Simulation summary

compound, case, theory, remark, result
H_i near the a-Al2O3/a-InGa3Zn2O8 interface, "2.6 Å into the amorphous Al2O3 from interface 1, bonded to 1 O at charge +1, bonded to 1 Al at charge -1", HISS, one site in one model; one charge is only metastable; the same calculation in HSE06 missed its lab check, transition level above valence band of amorphous InGa3Zn2O8 (+1/0) 6.38 eV; transition level above valence band of amorphous InGa3Zn2O8 (+1/-1) 4.62 eV
"missing O atom with H added, near the boundary of amorphous HfO2 on amorphous InGa3Zn2O8", 0.1 Å into the amorphous HfO2 from interface 2, TASK, one site in one model; the glass itself may hold the carrier; the passivant doesn't stay bonded at the defect; a nearby site is lower; a lower state of another sort isn't counted; the same calculation in HSE06 missed its lab check, transition level above valence band of amorphous InGa3Zn2O8 (+3/+1) 2.22 eV